Task: estimate the HSE result for an As dangling bond backed by one each of As, Ga and In, with an S atom added, near the interface of Al2O3 on As-terminated In0.5Ga0.5As(001) (0.9 Å deep in In0.5Ga0.5As, interface 1, top As-terminated In0.5Ga0.5As(001)/Al2O3 interface) (remark: one site in one model; shallow levels aren't counted; a lower structure may be missing; the passivant also bonds to other atoms).
Answer: stable charge across the gap of In0.5Ga0.5As -1 e